{"compound": "Pca2_1 Hf0.5Zr0.5O2:Ge with 3.12% Ge on the cation sublattice and 3.12% uncompensated O vacancies on the O sublattice", "system": "stress-free, one SQS (Zr16Hf15GeO62), homogeneous switching, polar layers become spacers and spacers become polar", "method": "HSE06 on r²SCAN+rVV10 geometries", "remark": "another path to the same state is lower", "calculated energy gap (at the transition state) [eV]": 2.30}
{"compound": "8-formula-unit anatase TiO2 supercell with 1 Zr substituted for Ti", "system": "P-42m phase, no external stress", "method": "DD-PBE0 on r²SCAN+rVV10 geometries", "remark": "not checked against measurements", "calculated energy gap [eV]": 3.56}
{"compound": "rutile TiO2 with 2 Ti replaced by La and 1 by Mo in a supercell of 8 formula units", "system": "lowest-energy configuration found, zero stress, space group P1", "method": "DD-PBE0 on r²SCAN+rVV10 geometries", "remark": "not checked against measurements; the rutile cell is partly reconstructed", "calculated energy gap [eV]": 4.01}
{"compound": "polar orthorhombic (Pca21) ZrO2 with Ge on 6.25% of the cation sites", "system": "film orientation (001), -3% biaxial strain, Zr30Ge2O64 simulation cell, one quasi-random structure", "method": "HSE06 on r²SCAN+rVV10 geometries", "remark": "not checked against measurements", "calculated energy gap (counting any defect levels) [eV]": 5.34}
{"compound": "a parallel bilayer of SnSe2 on ZrSe2 in AbC BcA stacking", "system": "sites lettered from the bottom, anions in capitals, strained to a common lattice", "method": "rev-vdW-DF2", "remark": "not checked against measurements", "calculated energy gap [eV]": 0.36}
{"compound": "antipolar orthorhombic (Pbca) ZrO2 with Si on 6.25% of the cation sites", "system": "clamped to the polar phase's (111) plane at -3% biaxial strain, in its own lowest orientation, one quasi-random Zr30Si2O64 cell", "method": "r²SCAN+rVV10", "remark": "not checked against measurements", "calculated energy gap (counting any defect levels) [eV]": 4.04}
{"compound": "polar orthorhombic (Pca21) ZrO2 with Sb on 12.5% of the cation sites and compensating vacancies on 3.12% of the O sites", "system": "stress-free, one quasi-random Zr28Sb4O62 cell, uniform polarization reversal with the polar and spacer layers swapping roles", "method": "HSE06 on r²SCAN+rVV10 geometries", "calculated energy gap (at the transition state) [eV]": 3.20}
{"compound": "polar orthorhombic (Pca21) ZrO2 with La on 6.25% of the cation sites and Nb on 6.25% of the cation sites", "system": "stress-free, one quasi-random Zr28La2Nb2O64 cell", "method": "HSE06 on r²SCAN+rVV10 geometries", "remark": "not checked against measurements", "calculated energy gap (counting any defect levels) [eV]": 4.63}
{"compound": "rock salt AlN with Sc on 20.8% of the cation sites", "system": "stress-free, one quasi-random Al38Sc10N48 cell", "method": "HSE06 on r²SCAN+rVV10 geometries", "remark": "this method missed its lab check", "calculated energy gap (counting any defect levels) [eV]": 3.18}
{"compound": "N-substituted anatase TiO2 with 2 of the O atoms replaced and 1 removed in every 16 formula units", "system": "most stable of the arrangements considered, mechanically free, symmetry Pm", "method": "PBEsol", "remark": "not checked against measurements", "calculated energy gap [eV]": 1.87}
{"compound": "wurtzite GaN doped with 4.17% B on the cation sites", "system": "film orientation (0001), -3% biaxial strain, Ga46B2N48 simulation cell, one quasi-random structure", "method": "PBEsol", "remark": "the same calculation in HSE06 missed its lab check", "calculated energy gap (counting any defect levels) [eV]": 2.05}
{"compound": "CaHfO3 perovskite", "system": "coherent (110) layer, biaxial misfit strain um = -2%, Pnma phase", "method": "LDA", "remark": "not checked against measurements", "calculated energy gap [eV]": 4.38}